Computed values

When Al diffusion along the coincidence interface of Cu(111) with C-terminated 3C-SiC(-1-1-1) (near-coincidence 13:9 cell, rotated through 13.9°, SiC layer under -1.4% and -1.4% in-plane strain) is calculated with RPBE (remark: the same calculation in r2SCAN missed its lab check; an idealized interface), the migration energy of the substitutional aluminum–copper vacancy complex along [-101] is 0.57 eV and the migration energy of the substitutional aluminum–copper vacancy complex along [1-21] is 0.57 eV.